Computed values

compound; functional; remark; migration barrier of the pair of substitutional Si and a vacancy on Ru sites [eV]
Si diffusion in bulk hcp Ru; r2SCAN meta-GGA; this method missed its lab check; 1.79